Calculated properties

bare W(110), Si atom (bonded to 4 F, and to W of the surface) of intact adsorbed SiF4, coverage 0.88 per nm² by r²SCAN+rVV10 (remark: partly dissociated, with a bond stretched by over 18%; at best metastable, as a reacted form is lower) → minimum Si–F bond length 1.58 Å, max. Si-F bond distance 1.84 Å, Si–W(surf) bond length 2.55 Å, Δz above the uppermost heavy atom of the adsorbate-free surface 2.2 Å
bare AlN (10-10) substrate, Si atom (in F3Si; bonded to 3 F, and to N of the surface) of reacted SiF4 (split into F3Si (on Al and N) and F (on Al)), areal coverage of 1.08 per square nanometer by r²SCAN+rVV10 (remark: other products may be lower) → minimum Si–F bond length 1.56 Å, max. Si-F bond distance 1.71 Å, Si–N(surf) bond length 1.68 Å, Δz above the uppermost heavy atom of the adsorbate-free surface 1.7 Å